{"formula": "amorphous InGaZnO4", "case": "O atom (bonded to 1 In, 2 Ga and 1 Zn at 1.94 to 2.24 Å), defect-free, quenched sample 1", "xc": "LAK on r2SCAN geometries", "remark": "such values missed their lab check; a learned potential made the glass", "¹⁷O quadrupolar coupling constant C_Q [MHz]": 2.27}